Computed values

Task: estimate the transition-state theory on r2SCAN+rVV10 result for the reaction OH* + BuSH → SBu* + H2O (BuSH = butanethiol) on amorphous HfO2 with 6.7 OH per nm² (1.19 nm² cell, gas at 10 Pa) (remark: this method missed its lab check on sticking probabilities; one patch of a glass that a learned potential made).
Answer: log10 of the net rate per site in s⁻¹, ignoring competing reactions (150 °C) 2.8, log10 of the net rate per site in s⁻¹, ignoring competing reactions (250 °C) 2.7, log10 of the net rate per site in s⁻¹, ignoring competing reactions (350 °C) 2.5 and log10 of the net rate per site in s⁻¹, ignoring competing reactions (450 °C) 2.3

Q: What does transition-state theory on optB88-vdW//r2SCAN+rVV10 give for the reaction MoO2(acac)2 → C10H13MoO6* + H* (by C-H scission; MoO2(acac)2 = bis(acetylacetonato)dioxomolybdenum) at a full inhibitor layer of aniline (bound by aniline → C6H6N* + ½ H2; 2.7 per nm²) on bare tungsten(110) (10 Pa gas pressure, 1.48 nm² cell) (remark: not checked against measurements; a product has no bond to the surface, and might desorb; assumes that the H is carried off; with estimated vibrations)?
A: The log10 of the net rate per site in s⁻¹, ignoring competing reactions (150 °C) is -11.8, the log10 of the net rate per site in s⁻¹, ignoring competing reactions (250 °C) is -7.0 and the log10 of the net rate per site in s⁻¹, ignoring competing reactions (350 °C) is -3.8.

Task: estimate the transition-state theory on ωB97M-V//r2SCAN+rVV10 result for the reaction Ru(PhEt)(Et-chd) → Ru(PhEt)* + Et-chd (Ru(PhEt)(Et-chd) = (1-ethyl-1,4-cyclohexadiene)(ethylbenzene)ruthenium) on a-SiO2 (4.1 Si-CH3/nm²) (10 Pa gas pressure, 1.45 nm² cell) (remark: r2SCAN+rVV10 missed its lab check on sticking probabilities; a lower path may exist; an upper limit; from a constrained structure, not a true saddle; may include the release of crowding strain; one patch of a glass that a learned potential made; the slab may have a lower form; with estimated vibrations).
Answer: log10 of the net rate per site in s⁻¹, ignoring competing reactions (150 °C) -28.4, log10 of the net rate per site in s⁻¹, ignoring competing reactions (250 °C) -23.7, log10 of the net rate per site in s⁻¹, ignoring competing reactions (350 °C) -20.5 and log10 of the net rate per site in s⁻¹, ignoring competing reactions (450 °C) -18.2

Task: estimate the transition-state theory on r2SCAN+rVV10 result for the reaction Mo(CO)6 → Mo(CO)5* + CO* at a full inhibitor layer of aniline (bound by aniline → C6H6N* + ½ H2; 4.5 per nm²) on TiN (100), bare (10 Pa gas pressure, 1.78 nm² cell) (remark: not checked against measurements; from a constrained structure, not a true saddle; the final products' energy is unknown; the inhibitors move aside, over an unknown barrier; with estimated vibrations).
Answer: log10 of the net rate per site in s⁻¹, ignoring competing reactions (150 °C) -46.9, log10 of the net rate per site in s⁻¹, ignoring competing reactions (250 °C) -38.3 and log10 of the net rate per site in s⁻¹, ignoring competing reactions (350 °C) -32.5

Q: What does transition-state theory on rev-vdW-DF2//r2SCAN+rVV10 give for the reaction CoCp(CO)2 → Co(C5H5)(CO)* + CO* (CoCp(CO)2 = dicarbonyl(cyclopentadienyl)cobalt) at a full inhibitor layer of acetylacetone (enol) (bound by Hacac → C5H7O2* + ½ H2; 2.7 per nm²) on bare copper(111) (10 Pa gas pressure, 1.48 nm² cell) (remark: not checked against measurements; a higher saddle may lie on the way; the inhibitors move aside, over an unknown barrier; the product can fall back, so it assumes a further step that takes 1 s; with estimated vibrations)?
A: The log10 of the net rate per site in s⁻¹, ignoring competing reactions (150 °C) is -9.4, the log10 of the net rate per site in s⁻¹, ignoring competing reactions (250 °C) is -10.2 and the log10 of the net rate per site in s⁻¹, ignoring competing reactions (350 °C) is -10.6.